{"formula": "a-InGaZnO4 obtained at a quenching rate of 3 K ps⁻¹", "case": "O atom (bonded to 2 In, 1 Ga and 1 Zn; 3.08 Å from the defect) at an O vacancy holding one H (charge +1; as H on metal; the missing O was bonded to 1 In, 1 Ga and 1 Zn; nearest metals In at 1.7 Å, Ga at 2.1 Å, Zn at 2.2 Å, Zn at 2.8 Å and Ga at 3.0 Å)", "xc": "LAK on r2SCAN geometries", "remark": "such values missed their lab check; a learned potential made the glass", "quadrupole coupling C_Q of ¹⁷O [MHz]": -1.91}